{"compound": "Ba3Mg2ZnB3O9F3", "space_group": "No. 146", "method": "r²SCAN0", "remark": "doubtful: it includes the strain energy of another functional's geometry", "formation energy referenced to the P-6 phases of BaZnBO3F and BaMgBO3F [meV per atom]": -1.786}